Simulation summary

We ran r2SCAN+rVV10//rev-vdW-DF2 on CH3CH2C* → CH3CHC* + H* on Rh(211) (remark: the same calculation in rev-vdW-DF2 missed its lab check; the slab's lower magnetic state isn't used) and found that its activation energy (E_a) relative to the adsorbed reactant state is 0.56 eV.